Relaxed structures from a DFT study of interstitial O at the coherent twin boundary on (10-11) in Ru (P63/mmc)

They can include metastable forms and reference structures, such as a clean host or a free molecule. Learned potentials proposed many of the starting structures, and made any amorphous part.

A guest at one site (ORu252), relaxed in r2SCAN:
253
Lattice="0 -9.7272 0 9.465 4.8636 0 0 0 37.0777" pbc="T T T"
Ru 0.001 -4.637 0.789
Ru 2.705 -4.637 0.79
Ru 5.409 -4.637 0.789
Ru 8.113 -4.637 0.789
Ru 1.353 0.227 0.789
Ru 4.057 0.227 0.789
Ru 6.762 0.227 0.789
Ru 0 -7.256 1.13
Ru 2.705 -7.256 1.13
Ru 1.353 -2.392 1.13
Ru 4.057 -2.392 1.13
Ru 6.761 -2.392 1.13
Ru 5.41 2.472 1.13
Ru 8.114 2.471 1.13
Ru 1.353 -5.759 2.835
Ru 4.057 -5.759 2.835
Ru 6.762 -5.759 2.834
Ru 0 -0.896 2.834
Ru 2.705 -0.895 2.833
Ru 5.409 -0.896 2.834
Ru 8.113 -0.895 2.834
Ru 1.352 -8.381 3.179
Ru -0.001 -3.516 3.18
Ru 2.705 -3.516 3.181
Ru 5.411 -3.516 3.18
Ru 8.115 -3.517 3.179
Ru 4.058 1.346 3.179
Ru 6.76 1.347 3.179
Ru 0 -6.893 4.896
Ru 2.705 -6.896 4.897
Ru 5.41 -6.893 4.896
Ru 1.352 -2.027 4.897
Ru 4.058 -2.027 4.897
Ru 6.765 -2.028 4.897
Ru 8.11 2.836 4.897
Ru 1.354 -4.644 5.221
Ru 4.056 -4.644 5.221
Ru 6.762 -4.645 5.216
Ru 9.464 -4.646 5.219
Ru 2.705 0.21 5.215
Ru 5.411 0.218 5.219
Ru 8.113 0.219 5.216
Ru 1.352 -8.017 6.911
Ru 2.705 -3.153 6.917
Ru 8.112 -3.158 6.921
Ru 5.412 -3.15 6.912
Ru 4.058 1.71 6.911
Ru 6.763 1.706 6.921
Ru 9.463 1.714 6.912
Ru 2.705 -5.742 7.289
Ru 5.419 -5.728 7.301
Ru 1.354 -0.865 7.305
Ru 4.056 -0.865 7.305
Ru 6.761 -0.871 7.307
Ru 9.456 -0.865 7.301
Ru 8.114 3.992 7.307
Ru 1.334 -4.291 9.143
Ru 4.076 -4.291 9.143
Ru -0.001 -9.17 9.201
Ru 1.327 -6.931 9.18
Ru 4.083 -6.931 9.18
Ru 6.761 -4.294 9.186
Ru 2.705 -2.056 9.195
Ru 5.412 -2.053 9.188
Ru 8.116 -2.06 9.2
Ru 2.705 0.574 9.193
Ru 5.411 0.557 9.201
Ru 8.114 0.57 9.186
Ru 6.759 2.803 9.2
Ru 9.463 2.81 9.188
Ru 2.705 -5.687 10.854
Ru 5.412 -5.729 11.095
Ru 1.342 -0.874 11.093
Ru 4.067 -0.874 11.093
Ru 6.769 -0.858 11.092
Ru 9.463 -0.866 11.095
Ru 8.106 4.005 11.092
Ru 1.363 -8.039 11.479
Ru 2.705 -3.116 11.475
Ru 5.45 -3.136 11.459
Ru 8.13 -3.144 11.487
Ru 4.047 1.688 11.479
Ru 6.745 1.72 11.487
Ru 9.425 1.728 11.459
O 2.705 -5.571 12.759
Ru 0.002 -9.52 13.196
Ru 6.777 -4.657 13.184
Ru 1.185 -4.508 13.212
Ru 4.225 -4.508 13.212
Ru 2.705 0.128 13.172
Ru 5.408 0.207 13.196
Ru 8.098 0.206 13.184
Ru 5.413 -6.925 13.533
Ru 9.462 -2.061 13.533
Ru 1.331 -2.014 13.525
Ru 4.079 -2.014 13.525
Ru 6.769 -2.031 13.517
Ru 8.106 2.833 13.517
Ru 2.705 -7.209 13.686
Ru 2.705 -3.532 15.246
Ru 1.301 -8.444 15.305
Ru 0.004 -3.533 15.266
Ru 5.406 -3.533 15.266
Ru 8.113 -3.539 15.25
Ru 4.109 1.283 15.305
Ru 6.762 1.324 15.25
Ru 1.345 -5.798 15.605
Ru 4.064 -5.798 15.605
Ru 6.756 -5.778 15.589
Ru 2.705 -0.919 15.598
Ru 5.424 -0.923 15.597
Ru 8.119 -0.914 15.589
Ru 9.45 3.941 15.597
Ru 0 -7.275 17.308
Ru 2.705 -7.28 17.314
Ru 1.35 -2.414 17.302
Ru 4.06 -2.414 17.302
Ru 6.77 -2.404 17.313
Ru 5.41 2.452 17.308
Ru 8.105 2.46 17.313
Ru 2.705 -4.662 17.643
Ru 5.412 -4.655 17.644
Ru 8.113 -4.651 17.648
Ru 6.762 0.213 17.648
Ru 9.463 0.208 17.644
Ru 1.351 0.203 17.662
Ru 4.058 0.203 17.662
Ru 1.354 -6.144 19.357
Ru 4.056 -6.144 19.357
Ru 6.765 -6.141 19.363
Ru 2.705 -1.291 19.367
Ru 5.412 -1.286 19.361
Ru 8.11 -1.278 19.363
Ru 9.463 3.578 19.361
Ru -0.001 -8.39 19.701
Ru 1.351 -3.528 19.698
Ru 4.058 -3.528 19.698
Ru 6.761 -3.526 19.702
Ru 2.705 1.333 19.704
Ru 5.411 1.337 19.701
Ru 8.113 1.337 19.702
Ru 0 -5.019 21.404
Ru 2.705 -5.018 21.404
Ru 5.409 -5.019 21.404
Ru 8.113 -5.019 21.405
Ru 1.353 -0.158 21.406
Ru 4.057 -0.158 21.406
Ru 6.762 -0.155 21.405
Ru 1.353 -7.261 21.75
Ru 4.057 -7.261 21.75
Ru 0 -2.399 21.752
Ru 2.705 -2.399 21.753
Ru 5.41 -2.399 21.752
Ru 8.114 -2.397 21.753
Ru 6.761 2.467 21.753
Ru 0.001 -8.745 23.469
Ru 1.353 -3.882 23.47
Ru 4.057 -3.882 23.47
Ru 6.761 -3.882 23.47
Ru 2.705 0.981 23.469
Ru 5.409 0.982 23.469
Ru 8.113 0.982 23.47
Ru 0 -6.128 23.789
Ru 2.705 -6.129 23.789
Ru 5.409 -6.128 23.789
Ru 1.353 -1.264 23.789
Ru 4.057 -1.264 23.789
Ru 6.761 -1.264 23.79
Ru 8.114 3.599 23.79
Ru 1.353 -7.616 25.486
Ru 4.057 -7.616 25.486
Ru 0.001 -2.752 25.486
Ru 2.705 -2.753 25.484
Ru 5.409 -2.752 25.486
Ru 8.113 -2.753 25.485
Ru 6.762 2.111 25.485
Ru 1.353 -5.039 25.876
Ru 4.057 -5.039 25.876
Ru 6.761 -5.039 25.875
Ru 0.001 -0.175 25.875
Ru 2.705 -0.175 25.875
Ru 5.409 -0.175 25.875
Ru 8.114 -0.175 25.875
Ru 1.353 -8.705 27.758
Ru 0.001 -6.466 27.76
Ru 2.705 -6.466 27.758
Ru 5.409 -6.466 27.76
Ru 0.001 -3.842 27.758
Ru 2.705 -3.842 27.758
Ru 5.409 -3.842 27.758
Ru 8.113 -3.842 27.758
Ru 1.353 -1.602 27.76
Ru 4.057 -1.602 27.76
Ru 6.761 -1.602 27.759
Ru 4.057 1.022 27.758
Ru 6.761 1.022 27.758
Ru 8.114 3.261 27.759
Ru 1.353 -5.034 29.642
Ru 4.057 -5.034 29.642
Ru 6.761 -5.034 29.642
Ru 0.001 -0.171 29.642
Ru 2.705 -0.17 29.642
Ru 5.409 -0.171 29.642
Ru 8.114 -0.17 29.642
Ru 1.353 -7.611 30.031
Ru 4.057 -7.611 30.031
Ru 0.001 -2.747 30.031
Ru 2.705 -2.748 30.031
Ru 5.409 -2.747 30.031
Ru 8.114 -2.748 30.031
Ru 6.761 2.116 30.031
Ru 0.001 -6.12 31.727
Ru 2.705 -6.12 31.728
Ru 5.409 -6.12 31.727
Ru 1.353 -1.256 31.727
Ru 4.057 -1.256 31.727
Ru 6.761 -1.256 31.727
Ru 8.113 3.607 31.727
Ru 0.001 -8.737 32.048
Ru 1.353 -3.873 32.048
Ru 4.057 -3.873 32.048
Ru 6.761 -3.873 32.048
Ru 2.705 0.99 32.048
Ru 5.409 0.99 32.048
Ru 8.114 0.99 32.048
Ru 1.353 -7.249 33.765
Ru 4.057 -7.249 33.765
Ru 0.001 -2.386 33.765
Ru 2.705 -2.386 33.765
Ru 5.409 -2.386 33.765
Ru 8.113 -2.385 33.765
Ru 6.761 2.478 33.765
Ru 0.001 -5.007 34.111
Ru 2.705 -5.007 34.112
Ru 5.409 -5.007 34.111
Ru 8.114 -5.007 34.112
Ru 1.353 -0.143 34.112
Ru 4.057 -0.143 34.112
Ru 6.761 -0.143 34.112
Ru 0.001 -8.374 35.815
Ru 1.353 -3.51 35.815
Ru 4.057 -3.51 35.815
Ru 6.762 -3.51 35.816
Ru 2.705 1.354 35.816
Ru 5.409 1.353 35.815
Ru 8.113 1.353 35.816
Ru 1.353 -6.129 36.157
Ru 4.057 -6.129 36.157
Ru 6.761 -6.129 36.157
Ru 0 -1.266 36.156
Ru 2.705 -1.266 36.156
Ru 5.41 -1.266 36.156
Ru 8.114 -1.266 36.157

A guest at one site (ORu252), relaxed in r2SCAN:
253
Lattice="0 -9.7272 0 9.465 4.8636 0 0 0 37.0777" pbc="T T T"
Ru 0 -4.654 0.805
Ru 2.704 -4.654 0.805
Ru 5.409 -4.654 0.806
Ru 8.113 -4.655 0.805
Ru 1.352 0.209 0.805
Ru 4.056 0.209 0.805
Ru 6.761 0.209 0.806
Ru 0 -7.273 1.147
Ru 2.704 -7.273 1.147
Ru 1.352 -2.41 1.147
Ru 4.056 -2.41 1.147
Ru 6.761 -2.41 1.147
Ru 5.409 2.454 1.147
Ru 8.113 2.454 1.147
Ru 1.352 -5.776 2.851
Ru 4.057 -5.776 2.85
Ru 6.761 -5.776 2.85
Ru 0 -0.913 2.85
Ru 2.704 -0.913 2.85
Ru 5.408 -0.913 2.85
Ru 8.113 -0.913 2.85
Ru 1.352 -8.397 3.197
Ru 0 -3.534 3.196
Ru 2.704 -3.534 3.196
Ru 5.409 -3.534 3.197
Ru 8.113 -3.534 3.197
Ru 4.056 1.33 3.197
Ru 6.761 1.33 3.197
Ru 0 -6.909 4.914
Ru 2.704 -6.909 4.914
Ru 5.408 -6.909 4.914
Ru 1.352 -2.046 4.914
Ru 4.056 -2.046 4.914
Ru 6.761 -2.046 4.914
Ru 8.113 2.818 4.914
Ru 0 -9.526 5.235
Ru 1.352 -4.663 5.235
Ru 4.056 -4.663 5.235
Ru 6.761 -4.663 5.235
Ru 2.704 0.201 5.235
Ru 5.408 0.201 5.235
Ru 8.113 0.201 5.235
Ru 1.352 -8.034 6.931
Ru 0 -3.171 6.931
Ru 2.704 -3.171 6.931
Ru 5.408 -3.171 6.931
Ru 8.113 -3.171 6.932
Ru 4.056 1.693 6.932
Ru 6.761 1.693 6.931
Ru 0 -5.748 7.321
Ru 2.704 -5.748 7.321
Ru 5.408 -5.748 7.32
Ru 1.352 -0.883 7.32
Ru 4.056 -0.885 7.32
Ru 6.761 -0.884 7.32
Ru 8.113 3.979 7.32
Ru 0 -9.179 9.201
Ru 1.352 -6.94 9.204
Ru 4.056 -6.94 9.204
Ru 1.352 -4.316 9.204
Ru 4.056 -4.316 9.205
Ru 6.761 -4.315 9.202
Ru 0 -2.075 9.204
Ru 2.704 -2.075 9.204
Ru 5.408 -2.076 9.204
Ru 8.113 -2.077 9.204
Ru 2.704 0.548 9.201
Ru 5.409 0.548 9.202
Ru 8.113 0.547 9.205
Ru 6.761 2.788 9.204
Ru 2.705 -5.743 11.088
Ru 5.409 -5.743 11.087
Ru 1.352 -0.88 11.086
Ru 4.057 -0.879 11.086
Ru 6.76 -0.879 11.087
Ru 9.464 -0.879 11.088
Ru 8.112 3.984 11.086
Ru 1.352 -8.028 11.478
Ru 0 -3.164 11.477
Ru 2.704 -3.164 11.477
Ru 5.408 -3.166 11.476
Ru 8.112 -3.165 11.477
Ru 4.057 1.698 11.477
Ru 6.762 1.698 11.476
Ru 0 -9.515 13.174
Ru 1.352 -4.651 13.172
Ru 4.056 -4.654 13.173
Ru 6.759 -4.653 13.173
Ru 2.704 0.212 13.174
Ru 5.41 0.211 13.173
Ru 8.113 0.21 13.173
Ru 0 -6.901 13.496
Ru 2.704 -6.901 13.496
Ru 5.411 -6.899 13.491
Ru 1.352 -2.03 13.492
Ru 4.057 -2.035 13.494
Ru 6.758 -2.036 13.491
Ru 8.112 2.829 13.494
Ru 1.352 -8.387 15.211
Ru 2.706 -3.515 15.206
Ru 5.41 -3.517 15.214
Ru 8.106 -3.526 15.206
Ru 4.063 1.338 15.206
Ru 6.76 1.346 15.214
Ru 9.463 1.349 15.206
Ru 1.352 -5.755 15.549
Ru 4.062 -5.765 15.556
Ru 6.758 -5.761 15.558
Ru 2.705 -0.896 15.558
Ru 5.411 -0.897 15.558
Ru 8.108 -0.902 15.556
Ru 9.464 3.968 15.558
Ru 2.72 -7.259 17.265
Ru 1.352 -2.392 17.264
Ru 4.063 -2.381 17.256
Ru 6.762 -2.392 17.271
Ru 9.449 -2.395 17.265
Ru 5.407 2.472 17.271
Ru 8.107 2.482 17.256
Ru 2.73 -4.62 17.579
Ru 5.412 -4.631 17.608
Ru 8.117 -4.635 17.613
Ru 1.352 0.234 17.613
Ru 4.052 0.228 17.613
Ru 6.757 0.232 17.608
Ru 9.439 0.243 17.579
Ru 1.352 -6.11 19.105
Ru 4.058 -6.129 19.328
Ru 6.755 -6.125 19.335
Ru 2.715 -1.274 19.335
Ru 5.414 -1.261 19.335
Ru 8.111 -1.265 19.328
Ru 9.454 3.589 19.335
Ru 0.003 -8.399 19.675
Ru 1.352 -3.482 19.654
Ru 4.088 -3.495 19.65
Ru 6.774 -3.508 19.675
Ru 2.701 1.328 19.675
Ru 5.395 1.356 19.675
Ru 8.082 1.368 19.65
O 1.352 -5.953 21.007
Ru 5.425 -5.025 21.378
Ru 8.113 -5.02 21.397
Ru 2.869 -4.869 21.416
Ru 1.352 -0.241 21.363
Ru 4.056 -0.156 21.397
Ru 6.744 -0.161 21.378
Ru 9.3 -0.006 21.416
Ru 5.416 -2.394 21.741
Ru 6.753 2.469 21.741
Ru 4.062 -7.28 21.76
Ru 2.723 -2.373 21.753
Ru 8.108 -2.416 21.76
Ru 9.446 2.491 21.753
Ru 1.352 -7.591 21.928
Ru 1.352 -3.894 23.471
Ru 4.047 -3.896 23.489
Ru 6.76 -3.899 23.474
Ru 9.404 -3.947 23.54
Ru 2.765 0.917 23.54
Ru 5.409 0.964 23.474
Ru 8.123 0.967 23.489
Ru 2.711 -6.168 23.803
Ru 5.405 -6.142 23.788
Ru 1.352 -1.282 23.796
Ru 4.075 -1.291 23.796
Ru 6.764 -1.278 23.788
Ru 9.458 -1.304 23.803
Ru 8.094 3.572 23.796
Ru 1.352 -7.64 25.509
Ru 4.06 -7.634 25.501
Ru 2.707 -2.775 25.493
Ru 5.418 -2.76 25.507
Ru 8.109 -2.771 25.501
Ru 6.751 2.103 25.507
Ru 9.462 2.088 25.493
Ru 1.352 -5.065 25.888
Ru 4.058 -5.056 25.883
Ru 6.759 -5.05 25.889
Ru -0.001 -0.201 25.906
Ru 2.705 -0.201 25.906
Ru 5.411 -0.186 25.889
Ru 8.111 -0.192 25.883
Ru 1.352 -8.732 27.778
Ru 0.003 -6.485 27.767
Ru 2.701 -6.485 27.767
Ru 5.414 -6.483 27.779
Ru 2.706 -3.863 27.771
Ru 5.408 -3.863 27.775
Ru 8.111 -3.859 27.776
Ru 1.352 -1.629 27.794
Ru 4.059 -1.624 27.776
Ru 6.755 -1.619 27.779
Ru 4.058 1.005 27.776
Ru 6.761 1 27.775
Ru 9.464 1.001 27.771
Ru 8.11 3.24 27.776
Ru 1.352 -5.052 29.654
Ru 4.056 -5.053 29.657
Ru 6.76 -5.054 29.659
Ru -0.001 -0.189 29.662
Ru 2.705 -0.189 29.662
Ru 5.409 -0.19 29.659
Ru 8.114 -0.189 29.657
Ru 1.352 -7.629 30.048
Ru 4.056 -7.631 30.05
Ru -0.001 -2.767 30.045
Ru 2.705 -2.767 30.045
Ru 5.41 -2.765 30.047
Ru 8.113 -2.767 30.05
Ru 6.759 2.098 30.047
Ru 0 -6.138 31.745
Ru 2.704 -6.138 31.745
Ru 5.409 -6.138 31.744
Ru 1.352 -1.276 31.743
Ru 4.056 -1.276 31.743
Ru 6.76 -1.275 31.744
Ru 8.113 3.587 31.743
Ru 0 -8.755 32.065
Ru 1.352 -3.892 32.064
Ru 4.057 -3.893 32.065
Ru 6.76 -3.891 32.065
Ru 2.704 0.972 32.065
Ru 5.409 0.972 32.065
Ru 8.113 0.97 32.065
Ru 1.352 -7.267 33.782
Ru 4.056 -7.267 33.782
Ru 0 -2.404 33.782
Ru 2.704 -2.404 33.782
Ru 5.409 -2.404 33.782
Ru 8.113 -2.404 33.782
Ru 6.76 2.459 33.782
Ru 0 -5.025 34.128
Ru 2.704 -5.025 34.128
Ru 5.409 -5.025 34.128
Ru 8.113 -5.026 34.128
Ru 1.352 -0.162 34.129
Ru 4.056 -0.162 34.128
Ru 6.761 -0.161 34.128
Ru 0 -8.392 35.832
Ru 1.352 -3.528 35.832
Ru 4.057 -3.528 35.832
Ru 6.761 -3.528 35.832
Ru 2.704 1.335 35.832
Ru 5.408 1.335 35.832
Ru 8.113 1.335 35.832
Ru 1.352 -6.147 36.173
Ru 4.056 -6.147 36.173
Ru 6.761 -6.147 36.173
Ru 0 -1.283 36.173
Ru 2.704 -1.283 36.173
Ru 5.409 -1.284 36.173
Ru 8.113 -1.284 36.173

A guest at one site (ORu252), relaxed in r2SCAN:
253
Lattice="0 -9.7272 0 9.465 4.8636 0 0 0 37.0777" pbc="T T T"
Ru 2.705 -4.608 0.761
Ru 5.418 -4.639 0.784
Ru 8.115 -4.645 0.783
Ru 1.345 0.217 0.783
Ru 4.064 0.217 0.783
Ru 6.76 0.218 0.783
Ru 9.456 0.224 0.784
Ru 2.705 -7.261 1.021
Ru 1.35 -2.391 1.13
Ru 4.059 -2.391 1.13
Ru 6.759 -2.398 1.131
Ru 9.431 -2.411 1.098
Ru 5.443 2.453 1.098
Ru 8.115 2.465 1.131
Ru 6.768 -5.761 2.843
Ru 1.176 -5.681 2.777
Ru 4.233 -5.681 2.777
Ru 0.007 -0.909 2.84
Ru 2.705 -0.916 2.847
Ru 5.402 -0.909 2.84
Ru 8.106 -0.898 2.843
Ru 1.273 -8.451 3.219
O 2.705 -6.854 3.191
Ru 2.705 -3.522 3.195
Ru 5.42 -3.498 3.202
Ru 8.125 -3.527 3.197
Ru 4.136 1.276 3.219
Ru 6.749 1.336 3.197
Ru 9.454 1.366 3.202
Ru 1.349 -2.057 4.924
Ru 4.061 -2.057 4.924
Ru 6.762 -2.037 4.927
Ru 8.112 2.826 4.927
Ru 5.444 -6.898 4.954
Ru 9.43 -2.034 4.954
Ru 2.705 -6.957 5.149
Ru 0.002 -9.522 5.239
Ru 5.407 0.205 5.239
Ru 1.347 -4.658 5.251
Ru 4.062 -4.658 5.251
Ru 6.765 -4.655 5.251
Ru 2.705 0.157 5.27
Ru 8.109 0.209 5.251
Ru 2.705 -3.177 6.947
Ru 5.412 -3.177 6.946
Ru 9.462 1.686 6.946
Ru 1.347 -8.05 6.971
Ru 8.114 -3.178 6.957
Ru 4.062 1.677 6.971
Ru 6.76 1.685 6.957
Ru 1.346 -0.896 7.346
Ru 4.063 -0.896 7.346
Ru 2.705 -5.73 7.378
Ru 5.415 -5.743 7.352
Ru 6.762 -0.89 7.35
Ru 9.459 -0.879 7.352
Ru 8.113 3.974 7.35
Ru 1.347 -6.951 9.241
Ru 4.062 -6.951 9.241
Ru 1.348 -4.325 9.238
Ru 4.061 -4.325 9.238
Ru 6.763 -4.326 9.234
Ru 2.705 -2.086 9.229
Ru 5.411 -2.087 9.229
Ru 8.114 -2.086 9.232
Ru 2.705 0.538 9.238
Ru 8.111 0.537 9.234
Ru 6.761 2.777 9.232
Ru 9.464 2.777 9.229
Ru 9.459 -4.331 9.251
Ru 5.415 0.533 9.251
Ru 0 -5.753 11.118
Ru 2.705 -5.756 11.118
Ru 5.409 -5.753 11.118
Ru 1.353 -0.894 11.118
Ru 4.056 -0.894 11.118
Ru 6.762 -0.893 11.119
Ru 8.112 3.97 11.119
Ru 1.352 -8.041 11.51
Ru 0 -3.176 11.509
Ru 2.705 -3.178 11.508
Ru 5.409 -3.176 11.509
Ru 8.113 -3.177 11.508
Ru 4.057 1.686 11.51
Ru 6.761 1.686 11.508
Ru 0 -9.529 13.204
Ru 1.352 -4.666 13.205
Ru 4.057 -4.666 13.205
Ru 6.761 -4.666 13.206
Ru 2.705 0.195 13.204
Ru 5.409 0.198 13.204
Ru 8.113 0.197 13.206
Ru 0 -6.912 13.526
Ru 2.705 -6.911 13.526
Ru 5.409 -6.912 13.526
Ru 1.352 -2.049 13.525
Ru 4.057 -2.049 13.525
Ru 6.761 -2.048 13.526
Ru 8.113 2.815 13.526
Ru 1.352 -8.397 15.244
Ru 0 -3.534 15.244
Ru 2.705 -3.534 15.243
Ru 5.409 -3.534 15.244
Ru 8.113 -3.533 15.243
Ru 4.057 1.33 15.244
Ru 6.761 1.33 15.243
Ru 1.352 -5.776 15.589
Ru 4.057 -5.776 15.589
Ru 6.761 -5.775 15.59
Ru 0.001 -0.912 15.589
Ru 2.705 -0.912 15.589
Ru 5.409 -0.912 15.589
Ru 8.113 -0.912 15.59
Ru 0 -7.269 17.293
Ru 2.705 -7.269 17.293
Ru 1.352 -2.406 17.294
Ru 4.057 -2.406 17.294
Ru 6.761 -2.406 17.294
Ru 5.409 2.458 17.293
Ru 8.113 2.458 17.294
Ru 0 -4.65 17.635
Ru 5.409 -4.65 17.635
Ru 8.113 -4.65 17.635
Ru 2.705 -4.65 17.634
Ru 1.352 0.213 17.635
Ru 4.057 0.213 17.635
Ru 6.761 0.214 17.635
Ru 1.352 -6.139 19.345
Ru 4.057 -6.139 19.345
Ru 6.761 -6.14 19.345
Ru 0 -1.276 19.345
Ru 2.705 -1.276 19.345
Ru 5.409 -1.276 19.345
Ru 8.113 -1.276 19.345
Ru 0 -8.384 19.686
Ru 1.352 -3.52 19.686
Ru 4.057 -3.52 19.686
Ru 6.761 -3.52 19.686
Ru 2.705 1.343 19.686
Ru 5.409 1.343 19.686
Ru 8.113 1.343 19.686
Ru 0 -5.014 21.39
Ru 2.705 -5.014 21.39
Ru 5.409 -5.014 21.39
Ru 8.113 -5.014 21.39
Ru 1.352 -0.15 21.39
Ru 4.057 -0.15 21.39
Ru 6.761 -0.151 21.39
Ru 1.352 -7.256 21.736
Ru 4.057 -7.256 21.736
Ru 0 -2.392 21.736
Ru 2.705 -2.392 21.736
Ru 5.409 -2.392 21.736
Ru 8.113 -2.392 21.736
Ru 6.761 2.471 21.736
Ru 0 -8.741 23.454
Ru 1.353 -3.877 23.454
Ru 4.057 -3.877 23.454
Ru 6.761 -3.877 23.454
Ru 2.705 0.986 23.454
Ru 5.409 0.986 23.454
Ru 8.113 0.986 23.454
Ru 0 -6.123 23.775
Ru 2.705 -6.124 23.774
Ru 5.409 -6.123 23.775
Ru 1.352 -1.26 23.774
Ru 4.057 -1.26 23.774
Ru 6.761 -1.26 23.775
Ru 8.113 3.604 23.775
Ru 1.353 -7.612 25.471
Ru 4.057 -7.612 25.471
Ru 0 -2.749 25.471
Ru 2.705 -2.749 25.471
Ru 5.409 -2.749 25.471
Ru 8.113 -2.749 25.471
Ru 6.761 2.115 25.471
Ru 1.352 -5.035 25.861
Ru 4.057 -5.035 25.861
Ru 6.761 -5.035 25.861
Ru 0.001 -0.171 25.861
Ru 2.705 -0.171 25.861
Ru 5.409 -0.171 25.861
Ru 8.113 -0.171 25.861
Ru 1.353 -8.703 27.744
Ru 0.001 -6.463 27.744
Ru 2.705 -6.463 27.744
Ru 5.408 -6.463 27.744
Ru 0 -3.839 27.744
Ru 2.705 -3.84 27.744
Ru 5.409 -3.839 27.744
Ru 8.114 -3.839 27.744
Ru 1.353 -1.599 27.745
Ru 4.056 -1.599 27.745
Ru 6.761 -1.6 27.745
Ru 4.057 1.024 27.744
Ru 6.761 1.024 27.744
Ru 8.113 3.264 27.745
Ru 1.353 -5.031 29.629
Ru 4.056 -5.031 29.629
Ru 6.762 -5.032 29.628
Ru 0 -0.169 29.628
Ru 2.705 -0.169 29.629
Ru 5.409 -0.169 29.628
Ru 8.113 -0.169 29.628
Ru 1.353 -7.609 30.018
Ru 4.057 -7.609 30.018
Ru 0 -2.746 30.017
Ru 2.705 -2.746 30.016
Ru 5.409 -2.746 30.017
Ru 8.114 -2.746 30.017
Ru 6.761 2.117 30.017
Ru 0 -6.119 31.713
Ru 2.705 -6.118 31.715
Ru 5.409 -6.119 31.713
Ru 1.354 -1.256 31.714
Ru 4.056 -1.256 31.714
Ru 6.761 -1.256 31.712
Ru 8.113 3.608 31.712
Ru 0.002 -8.737 32.033
Ru 1.352 -3.872 32.036
Ru 4.057 -3.872 32.036
Ru 6.762 -3.873 32.033
Ru 2.705 0.991 32.036
Ru 5.408 0.99 32.033
Ru 8.113 0.991 32.033
Ru 1.352 -7.248 33.753
Ru 4.057 -7.248 33.753
Ru -0.001 -2.388 33.752
Ru 2.705 -2.388 33.754
Ru 5.41 -2.388 33.752
Ru 8.113 -2.387 33.751
Ru 6.761 2.477 33.751
Ru 2.705 -5.006 34.098
Ru 5.413 -5.005 34.095
Ru 8.114 -5.008 34.097
Ru 1.352 -0.145 34.098
Ru 4.057 -0.145 34.098
Ru 6.761 -0.144 34.097
Ru 9.461 -0.142 34.095
Ru 1.346 -3.513 35.807
Ru 4.063 -3.513 35.807
Ru 6.768 -3.506 35.795
Ru 9.461 -3.518 35.801
Ru 2.705 1.345 35.796
Ru 5.413 1.345 35.801
Ru 8.106 1.358 35.795
Ru 1.357 -6.137 36.15
Ru 4.052 -6.137 36.15
Ru 6.76 -6.126 36.14
Ru 2.705 -1.27 36.149
Ru 5.411 -1.269 36.147
Ru 8.114 -1.263 36.14
Ru 9.463 3.594 36.147
